| compound | space group | case | functional | remark | result |
|---|---|---|---|---|---|
| a-InGaZnO4 (low density, 4.75 g/cc) | - | O atom (bonded to 2 In and 1 Zn; 3.41 Å from the defect) at an O vacancy (charge +2; the missing O was bonded to 2 In and 1 Ga; nearest metals In at 2.2 Å, Ga at 2.3 Å, Zn at 2.8 Å and In at 3.3 Å) | HSE06 on r2SCAN geometries | such values missed their lab check; a learned potential made the glass; includes a lasting rearrangement of the glass | quadrupole coupling C_Q of ¹⁷O 4.64 MHz |
| clean TiN(100) | - | C atom (in C8H10O2Ru; bonded to 3 H and C; 5.6 Å above the adsorbate-free surface's top heavy atom) of the adsorbed product of the step Ru(dmbd)(CO)3 → Ru(dmbd)(CO)2* + CO* (dmbd = 2,3-dimethylbutadiene), coverage 0.86 per nm² | RPBE ΔSCF on r2SCAN+rVV10 geometries | not checked against measurements; the product may have lower forms; the hole is probably overscreened in this small cell; a charge-transfer final state, so the main line may lie higher | core-level C 1s binding-energy shift (relative to C bonded to 3 H and C in gaseous Ru(dmbd)(CO)3, after adding the adsorbate-free surface's work function) -2.63 eV |
| As substituting for Si at the coincidence interface of C54 TiSi2(001) with Si-terminated 3C-SiC(111) | - | one solute atom per 0.59 nm², matched at 3:7 surface cells, rotated by 10.7°, SiC strained by 1.6% and 1%, with a the shortest axis and c the longest | RPBE | the same calculation in r2SCAN missed its lab check; an idealized interface, with no sites tried inside the SiC; includes a transfer of charge that parted faces wouldn't have | Rice-Wang change in the work of separation per solute atom (negative if embrittling) (solute on the SiC fracture surface) -0.74 eV |
| α-quartz silicon(IV) oxide | No. 154 | (H_i + As_Si) complex, charge +1, spin 1/2, about C1 symmetry, nucleus: As with 4 O at 1.71 to 2.20 Å, part of the defect and with the most spin | PBEsol on HSE06 geometries | this charge is never the stable one | quadrupole coupling eQVzz/h of ⁷⁵As -67.9 MHz; net spin on the atom (in its Voronoi cell) 0.365 electrons |
| gas-phase dissociative ionization e⁻ + Nb(NtBu)Br2 → NbBr2 + NtBu⁺ (rearranged) + 2 e⁻ | - | - | B2GP-PLYP-D3(BJ)//ωB97X-D3(BJ) | not checked against measurements | thermochemical threshold energy at 0 K 11.80 eV |
| Si(111) with a full layer of Cl, one on each top Si atom | - | etch step (*Si)2SiCl2 + Cl(g) → (*Si)SiCl3 + *Si• (Cl• breaking the Si-Si back bond; once the site has reacted with 1 Cl2), 1.15 nm² cell | HSE06-D3(BJ)//r2SCAN+rVV10 | not checked against measurements; an adsorbed atom starts beneath the surface; includes the strain of a crowded layer; without the halogen atom's spin-orbit coupling | adsorption energy before reaction (negative if bound) -0.21 eV |
| transition state for the gas-phase protolysis reaction AlCl3 + HI → AlCl2I + HCl | - | singlet path | ωB97X-D3(BJ) | - | magnitude of the imaginary frequency 668 cm-1; total Hirshfeld charge on the first reactant's atoms -0.12 e |
| gaseous As(SiH3) | - | name: (silyl)arsenic | B2GP-PLYP-D3(BJ)//ωB97X-D3(BJ) | the singlet is spin-contaminated, so the true gap is probably about twice this | electronic energy of the singlet relative to the triplet 0.34 eV |
| aqueous conversion of [Ta(HPO4)(OH)4(H2O)]⁻ (octahedral, singlet, ligand bound by 1 phosphoryl O, protonated at phosphoryl O) to [Ta(HPO4)(OH)4]⁻ (octahedral, singlet, ligand bound by 2 phosphoryl O, protonated at phosphoryl O) | - | balanced by liquid water; ligand, in any protonation state: phosphate | LC-ωPBE-D3(BJ)/SMD//B3LYP-D4 with no outer waters | not checked against measurements | standard Gibbs energy change at 25 °C -1.4 kJ/mol |
| A-lanthanum(III) oxide | - | Al_La, charge -1, spin 1/2, about Cs symmetry, nucleus: La with 7 O at 2.41 to 2.94 Å, with the most spin, mean of 2 alike | PBEsol on HSE06 geometries | the cell is far too small for this state | net spin on the atom (in its Voronoi cell) 0.108 electrons |
| cubic yttrium(III) oxide | No. 206 | O_i, charge -1, spin 1/2, about C1 symmetry, nucleus: Y with 7 O at 2.29 to 2.40 Å, 2.36 Å from the atom with the most spin | PBEsol on HSE06 geometries | this charge is never the stable one; the isotropic part lacks core polarization | isotropic ⁸⁹Y hyperfine coupling a 3.14 MHz; axial ⁸⁹Y hyperfine coupling b (A∥ = a + 2b) -0.34 MHz |
| F on O's site in amorphous Ga-Zn oxide (Ga:Zn = 1:1) | - | at an O site originally bonded to Ga at 1.92 Å, Ga at 1.96 Å, Zn at 2.00 Å, Zn at 2.21 Å | hybrid DFT (HSE06) | a learned potential made the glass; not checked against measurements; one site in one model | reaction energy of filling the O vacancy (negative if favourable) (from ½F2, charge 0 when empty and +1 when filled, Fermi level at the conduction band minimum) -4.56 eV; reaction energy of filling the O vacancy (negative if favourable) (from ½F2, charge +2 when empty and +1 when filled, Fermi level at the conduction band minimum) -5.43 eV |